YPt2Li (space group I4/mmm), with the lattice vectors of YPt2Cu by r2SCAN meta-GGA => calculated E_g 0.00 eV
SrCu2Sn (space group R-3m) by N12 => softest optical mode frequency at q = 0 (negative if unstable) 69.67 cm⁻¹